Q: What does PBEsol + SOC + Landauer transport give for F at the [1-10]-tilt Σ3 (112) coherent twin boundary in body-centered cubic W (substituted for W, areal solute concentration 8.13 atoms/nm²) (remark: the same calculation in r2SCAN missed its lab check on pure metals' clean boundaries; the solute changed the boundary's structure; may not be converged)?
A: The solute-induced increase in specific grain boundary resistance is 1.17 fΩ m², the specific resistance is 2.36 fΩ m², the average reflection probability R is 64.8 % and the Landauer conductance per unit cross-sectional area is 0.2747 ×10¹⁵ S/m².